First-principles data

With WC, we obtain for the neutral point defect V_N (site 1 of 3) in Ti2Zr3N5 (R-3m) (40-atom cell) a DOS near E_F (about ±0.4 eV) of 0.382 states/eV per atom.

With LDA, we obtain for the neutral point defect V_Cu in Cu4RbS3 (P4/mmm) (32-atom cell) (remark: doubtful) a DOS near E_F (about ±0.4 eV) of 0.505 states/eV per atom.

Calculations on GaZn3Ag8Li4 (Pm-3m) with PBE (remark: doubtful: the k-mesh, or the interpolation on it, may be too coarse) yield a DOS near E_F (about ±0.4 eV) of 0.299 states/eV per atom.

With r2SCAN+rVV10, we obtain for the point defect Cd_In (next to 3 In and 11 Li) in In4Li5 (P-3m1) (1 in 16) a DOS near E_F (about ±0.4 eV) of 0.179 states/eV per atom.

Calculations on W5Nb3 (Im-3m) with PBEsol yield a DOS near E_F (about ±0.4 eV) of 0.492 states/eV per atom, a modulus of rigidity (Hill average) of 113.0 GPa, a VRH Young's modulus of 297.1 GPa, a stiffness matrix element C11 of 449.9 GPa, a stiffness matrix element C12 of 177.0 GPa and a stiffness matrix element C44 of 99.55 GPa.

With vdW-DF, we obtain for the point defect Se_Te in Sn2S3Te (P3m1) (1 in 4) a DOS near E_F (about ±0.4 eV) of 0.202 states/eV per atom.

Calculations on Sn substituting for As in RbSr3AsSe2 (P4/mmm) (1 in 4) with PBEsol yield a DOS near E_F (about ±0.4 eV) of 0.331 states/eV per atom.

With LDA, we obtain for the point defect Nb_W (next to 2 Mo and 6 W) in Mo2W3 (Fmmm) (8.33% Nb) a DOS near E_F (about ±0.4 eV) of 0.568 states/eV per atom.

With WC, we obtain for the point defect Sb_Sn (next to 3 Ge and 1 Si) in Sn2SiGe3 (P3m1) (1 in 8) a DOS near E_F (about ±0.4 eV) of 0.197 states/eV per atom.

Calculations on the neutral point defect Sn_i in AuCu3-type Sn3Y (Pm-3m) (32-atom cell) with r²SCAN yield a DOS near E_F (about ±0.4 eV) of 0.490 states/eV per atom.

Calculations on the neutral point defect V_B in MnB2 (P6/mmm) (24-atom cell) with PBE (remark: not the ground state) yield a DOS near E_F (about ±0.4 eV) of 0.400 states/eV per atom, a spin polarization near the Fermi level of -1.97 %, a total spin moment per cell of 14.13 μB and a highest spin magnetic moment among all atomic sites of 1.836 μB.

Calculations on LiHg2Bi (Fm-3m) with PBE+D3 yield a DOS near E_F (about ±0.4 eV) of 0.306 states/eV per atom.

With SCAN, we obtain for the point defect Sc_Zr in Co2Zr (Fd-3m) (1 in 8) a DOS near E_F (about ±0.4 eV) of 1.190 states/eV per atom.

With LDA, we obtain for Sc substituting for Hf (next to 4 Al, 6 Hf and 2 Zr) in Hf2ZrAl (Pmm2) (1 in 16) a DOS near E_F (about ±0.4 eV) of 0.935 states/eV per atom.

Measurements on Fe2O3 (α, corundum, R-3c) find an ordered moment of 5 μB (for Fe). Calculations on Fe2O3 (R-3c) with PBEsol yield a DOS near E_F (about ±0.4 eV) of 0.765 states/eV per atom, a spin polarization near the Fermi level of -77.41 % and a highest spin magnetic moment among all atomic sites of 0.939 μB.

With PBEsol, we obtain for a neutral Al vacancy in A15 Mo3Al (Pm-3n) (32-atom cell) (remark: doubtful: the average over energy may be far from the value at the Fermi level itself, and can even change the other way) a DOS near E_F (about ±0.4 eV) of 0.455 states/eV per atom.